DFT results

formula & space group & case & functional & remark & result & experiment \\
\hline
Ag$_3$Cu$_3$Sn$_2$ & Pm & - & PBE & - & N(E) within ~0.2 eV of E$_F$ 0.292 states/eV per atom & - \\
CdZn$_3$O$_4$ & C2/m & in the unit cell of MgZn$_3$O$_4$ & LDA & without LO-TO splitting & ω$_{max}$(Γ) 586 cm⁻¹ & - \\
L12 AlPt$_3$ & - & - & SevenNet-0 (machine-learned potential) & without LO-TO splitting & ω$_{max}$(Γ) 150 cm⁻¹ & - \\
Ge4P2BrCl & - & sheet, +3% uniaxial strain in its plane, at right angles to a shortest lattice vector & r2SCAN & doubtful & electron affinity (EA) 4.22 eV & - \\
SnSi$_4$C$_5$ & I-4m2 & P = 10 GPa & PBEsol & doubtful & ⟨ε$_∞$⟩ 7.456 & - \\
Al$_4$PAs$_3$ & Pmm2 & - & PBE & - & electron effective mass 0.30 mₑ & - \\
Ca4Se3Te & Cm & - & PBE & - & computed energy band gap 2.50 eV & - \\
CdTeMoO$_6$ & - & two-dimensional (2D) nanosheet & r2SCAN & - & computed energy band gap 3.59 eV & - \\
CdTi$_2$GeO$_6$ & R3 & - & SevenNet-l3i5 (machine-learned potential) & - & mean atomic volume 12.9 Å3/atom & - \\
Ga3PAsSb & P3m1 & - & PET-MAD-S 1.6 (machine-learned potential) & - & formation energy per atom -0.35 eV per atom & - \\
Rh$_5$B$_4$ & P6$_3$/mmc & -1% [11-20] uniaxial strain & PBEsol & - & lattice constant a 3.309 Å; unit-cell edge length c 20.23 Å; mass density 9.712 g/cm^3; average distance from each atom to its closest neighbor 2.112 Å; shortest Rh–neighbor distance in the first coordination shell 2.061 Å; longest Rh–X distance (X = first-shell neighbor) 2.285 Å & unstrained Rh5B4 (hexagonal, P63/mmc): a = 3.306, c = 20.394 Å, density 9.6 g/cm³ (theoretical density from lattice) \\
HfNb$_4$C$_5$ & R-3m & biaxial ε$_∥$ = -1.2%, (0001) plane & vdW-DF-C09 & doubtful & N(E) within ~0.2 eV of E$_F$ 0.274 states/eV per atom & - \\